Compound & Space group & Theory & Result \\
\hline
Ge1 Nb1 Ni1 & Pnma, no. 62 & r2SCAN meta-GGA & nearest neighbours (Ni–Ge) 2.33 Å; nearest neighbours (Nb–Ge) 2.68 Å \\
MgV2O4 & I41/a & r2SCAN+U & nearest neighbours (Mg–O) 1.97 Å; nearest neighbours (V–O) 2.00 Å \\
Ca2PtAl & R3m & r2SCAN+rVV10 & nearest neighbours (Pt–Al) 2.47 Å; nearest neighbours (Ca–Al) 3.13 Å; nearest neighbours (Ca–Pt) 3.13 Å \\
TaVO5 & P21/c & r2SCAN meta-GGA & nearest neighbours (V–O) 1.69 Å; nearest neighbours (Ta–O) 1.90 Å \\